Calculated properties

formula  case  method  remark  result
isolated neutral Sr–Y atom pair  lowest state found, referenced to the free atoms  scalar-relativistic ωB97M-V  not checked against measurements  interaction energy (0.3 Å apart) 9317.0 eV; interaction energy (0.35 Å apart) 6212.8 eV; interaction energy (0.4 Å apart) 4348.0 eV; interaction energy (0.45 Å apart) 3183.8 eV; interaction energy (0.5 Å apart) 2294.6 eV; interaction energy (0.6 Å apart) 1244.0 eV
isolated neutral Se–Sr atom pair  lowest state found, referenced to the free atoms  scalar-relativistic MP2  not checked against measurements  interaction energy (0.35 Å apart) 5592.6 eV; interaction energy (0.4 Å apart) 3877.9 eV; interaction energy (0.45 Å apart) 2776.3 eV; interaction energy (0.5 Å apart) 2062.1 eV; interaction energy (0.6 Å apart) 1128.6 eV; interaction energy (0.7 Å apart) 640.9 eV
an isolated pair of neutral Sr atoms  lowest electronic state found, relative to the separate atoms  scalar-relativistic MP2  not checked against measurements  interaction energy (1 Å apart) 209.1 eV; interaction energy (1.1 Å apart) 144.7 eV; interaction energy (1.2 Å apart) 101.8 eV; interaction energy (1.3 Å apart) 71.66 eV; interaction energy (1.4 Å apart) 51.37 eV; interaction energy (1.5 Å apart) 37.52 eV
an isolated pair of neutral Al and Hg atoms  lowest electronic state found, relative to the separate atoms  scalar-relativistic r2SCAN  not checked against measurements  interaction energy (0.6 Å apart) 853.4 eV; interaction energy (0.7 Å apart) 510.2 eV; interaction energy (0.8 Å apart) 320.1 eV; interaction energy (0.9 Å apart) 204.6 eV; interaction energy (1 Å apart) 130.0 eV; interaction energy (1.1 Å apart) 83.28 eV
isolated neutral C–Zn atom pair  lowest state found, referenced to the free atoms  scalar-relativistic LDA  not checked against measurements  interaction energy (0.4 Å apart) 730.1 eV; interaction energy (0.45 Å apart) 524.4 eV; interaction energy (0.5 Å apart) 374.4 eV; interaction energy (0.6 Å apart) 198.4 eV; interaction energy (0.7 Å apart) 112.3 eV; interaction energy (0.8 Å apart) 67.20 eV
isolated neutral W–Au atom pair  lowest state found, referenced to the free atoms  scalar-relativistic Hartree-Fock  not checked against measurements  interaction energy (1 Å apart) 314.5 eV
isolated neutral Mn–Ag atom pair  lowest state found, referenced to the free atoms  scalar-relativistic CCSD(T)  not checked against measurements  interaction energy (1.4 Å apart) 24.75 eV; interaction energy (1.5 Å apart) 16.23 eV; interaction energy (1.6 Å apart) 10.31 eV; interaction energy (1.8 Å apart) 3.808 eV; interaction energy (2 Å apart) 0.918 eV; interaction energy (2.2 Å apart) -0.336 eV
isolated neutral K–Mn atom pair  lowest state found, referenced to the free atoms  scalar-relativistic LDA  not checked against measurements  interaction energy (0.2 Å apart) 9040.7 eV; interaction energy (0.25 Å apart) 5654.4 eV; interaction energy (0.3 Å apart) 3689.3 eV; interaction energy (0.35 Å apart) 2478.9 eV; interaction energy (0.4 Å apart) 1720.1 eV; interaction energy (0.45 Å apart) 1236.7 eV
isolated neutral Be–Pb atom pair  lowest state found, referenced to the free atoms  scalar-relativistic LDA  not checked against measurements; lacks spin-orbit coupling, which matters here  interaction energy (0.8 Å apart) 123.3 eV; interaction energy (0.9 Å apart) 78.06 eV; interaction energy (1 Å apart) 50.56 eV; interaction energy (1.1 Å apart) 33.35 eV; interaction energy (1.2 Å apart) 22.22 eV; interaction energy (1.3 Å apart) 14.82 eV
an isolated pair of neutral V and Zr atoms  lowest electronic state found, relative to the separate atoms  scalar-relativistic r2SCAN  not checked against measurements  interaction energy (0.6 Å apart) 882.6 eV; interaction energy (0.7 Å apart) 520.9 eV; interaction energy (0.8 Å apart) 302.9 eV
isolated neutral Be–Te atom pair  lowest state found, referenced to the free atoms  scalar-relativistic ωB97M-V  not checked against measurements  interaction energy (0.4 Å apart) 851.1 eV; interaction energy (0.45 Å apart) 634.2 eV; interaction energy (0.5 Å apart) 481.5 eV; interaction energy (0.6 Å apart) 283.0 eV; interaction energy (0.7 Å apart) 169.8 eV; interaction energy (0.8 Å apart) 105.3 eV
isolated neutral Ne–Ge atom pair  lowest state found, referenced to the free atoms  scalar-relativistic LDA  not checked against measurements  interaction energy (0.45 Å apart) 870.6 eV; interaction energy (0.5 Å apart) 640.0 eV; interaction energy (0.6 Å apart) 369.0 eV; interaction energy (0.7 Å apart) 225.5 eV; interaction energy (0.8 Å apart) 135.3 eV; interaction energy (0.9 Å apart) 80.25 eV
isolated neutral Mg–Mn atom pair  lowest state found, referenced to the free atoms  scalar-relativistic ωB97M-V  not checked against measurements  interaction energy (2.8 Å apart) 0.290 eV; interaction energy (3 Å apart) 0.125 eV
isolated neutral Be–Tc atom pair  lowest state found, referenced to the free atoms  scalar-relativistic PBE0  not checked against measurements  interaction energy (0.1 Å apart) 11637.6 eV; interaction energy (0.125 Å apart) 8009.2 eV; interaction energy (0.15 Å apart) 5789.4 eV; interaction energy (0.2 Å apart) 3388.4 eV; interaction energy (0.25 Å apart) 2200.8 eV; interaction energy (0.3 Å apart) 1491.4 eV
isolated neutral Be–Cu atom pair  lowest state found, referenced to the free atoms  scalar-relativistic LDA  not checked against measurements  interaction energy (1.4 Å apart) 1.082 eV; interaction energy (1.5 Å apart) -0.243 eV; interaction energy (1.6 Å apart) -1.112 eV; interaction energy (1.8 Å apart) -1.963 eV
an isolated pair of neutral Be and Cd atoms  lowest electronic state found, relative to the separate atoms  scalar-relativistic CCSD(T)  not checked against measurements; less sure, as one determinant describes the pair poorly  interaction energy (0.7 Å apart) 157.7 eV; interaction energy (2.2 Å apart) 0.674 eV